{"compound": "melt-quenched amorphous silicon strontium aluminum oxide (Si0.86Sr0.08Al0.06O1.89)", "method": "r2SCAN", "remark": "a learned potential made the glass", "dielectric constant κ (static)": 5.23}
{"compound": "melt-quenched amorphous zinc tin gallium oxide (Sn/(Zn+Sn+Ga) = 0.29, Ga/(Zn+Sn+Ga) = 0.19)", "method": "r2SCAN", "remark": "a learned potential made the glass", "dielectric constant κ (static)": 13.5}
{"compound": "melt-quenched amorphous Se-Si-Te-Ge (21 at.% Si, 10 at.% Te and 5 at.% Ge, balance Se)", "method": "r2SCAN", "remark": "a learned potential made the glass", "dielectric constant κ (static)": 7.25}
{"compound": "melt-quenched amorphous aluminum tantalum titanium oxide (Ta/(Al+Ta+Ti) = 0.31, Ti/(Al+Ta+Ti) = 0.3)", "method": "r2SCAN", "remark": "a learned potential made the glass", "dielectric constant κ (static)": 16.1}